Computed values

r2SCAN+rVV10 gives Ta3B2(110) [P4/mbm] deposited on Ag(111) [Fm-3m] a W_sep of 3.03 J m⁻², a shortest interfacial contact distance of 2.65 angstrom and a V_CPD of 0.452 eV.

r2SCAN+rVV10 predicts that MgTe2(110) [Pa-3] deposited on As2Te3(001) [C2/m] has a W_sep of 0.354 J m⁻², a shortest interfacial contact distance of 2.83 angstrom and an interface dipole of 0.359 eV.

r2SCAN+rVV10 predicts that ZnPtF6(12-32) [R-3] deposited on BN(0001) [P6_3/mmc] has a W_sep of 0.188 J m⁻², a shortest interfacial contact distance of 2.57 angstrom and an interface dipole of 0.925 eV.

r2SCAN+rVV10 predicts that Ti(10-10) [P6_3/mmc] deposited on BaHfN2(001) [P4/nmm] has a shortest interfacial contact distance of 1.97 angstrom and an interface dipole of 3.60 eV.

r2SCAN+rVV10 with HSE06 band edges gives SrSiO3(10-1) [C2/c]/GeTe(111) [Fm-3m] a valence-band edge of the film above that of the substrate of -4.34 eV and a conduction-band edge of the film above that of the substrate of 1.84 eV.

r2SCAN+rVV10 predicts that Ama2 Sr2SnS4(100) on P42/mnm GeO2(100) has a W_sep of 0.305 J m⁻², a shortest interfacial contact distance of 2.62 angstrom and an interface dipole of -0.672 eV.

r2SCAN+rVV10 gives HfSe2 monolayer supported on Cd(0001) a rigid work of separation of 0.506 J m⁻², an interlayer spacing at the contact of 3.12 angstrom, a work function Φ of the contact of 3.93 eV and a vacuum level with the sheet relative to that without it of 0.945 eV.

an estimate of the branch point (r2SCAN) predicts that spinel zinc gallium oxide has a charge neutrality level above the VBM of 3.40 eV.

r2SCAN+rVV10 gives GeH on GaSe an interlayer binding energy of 8.20 meV/Å^2, a d_int of 2.77 angstrom and an interface dipole of 0.0171 eV.

r2SCAN+rVV10 with HSE06 band edges gives a film of Nb3B4(001) [Immm] on CsPbCl3(110) [Pm-3m] (remark: this method failed a lab check: a barrier's change between two metals on one substrate) an EF − Ev at the interface of 0.632 eV.

HSE06 + SOC gives the MgxZn1−xO (x = 0.25)/ZnO heterojunction on a (0001) ZnO substrate a conduction-band edge of the second layer above that of the first layer of -0.362 eV, a calculated bandgap of the first layer of 3.04 eV and a calculated bandgap of the second layer of 2.47 eV.

r2SCAN+rVV10 gives P212121 BaSiO3(001) on R-3c RhF3(11-20) a W_sep of 1.27 J m⁻², a shortest interfacial contact distance of 2.04 angstrom and an interface dipole of -2.96 eV.